First-principles data

1. Ru(0001) (clean) vs. a-HfO$_{2}$ (6.7 OH nm⁻²), initial uptake of bis(ethylcyclopentadienyl)ruthenium after the inhibitor trimethoxy(propyl)silane (100 Pa; a full layer wherever it stays), P$_{prec}$ = 10 Pa: transition-state theory on r2SCAN+rVV10 (no better than guessing on published processes) (remark: this method missed its lab check on sticking probabilities; first steps on ideal surfaces, not a film's selectivity; one patch of a glass that a learned potential made; this approach missed its lab check on selectivity; uptake on Ru(0001) is rough) log10[uptake rate on Ru(0001) / uptake rate on HfO$_{2}$] at 150 °C 38.6